DFT results

NaNd2IrO6 (P21/c), (010) surface, ending in O over O, from the bulk band edges
functional: r2SCAN meta-GGA
remark: 4f levels left out
VBM depth below vacuum: 4.68 eV